Calculated properties

GGA-PBE predicts that vanadium incorporated on the tin sublattice in stannite-type CZTSe (sublattice concentration 1/4) has a total spin moment per cell of 0.928 Bohr magnetons and a maximum local spin moment of 1.247 Bohr magnetons.